First-principles data

compound & symmetry & theory & remark & calculated semilocal surface band gap [eV] \\
\hline
Tl$_4$In$_3$AlS$_8$ & P4/nbm & a search for surface states (r²SCAN+rVV10) & - & 1.09 \\
MgBeTe2 & I-42d & a search for surface states (r²SCAN+rVV10) & may differ on a face or cut of like energy & 2.48 \\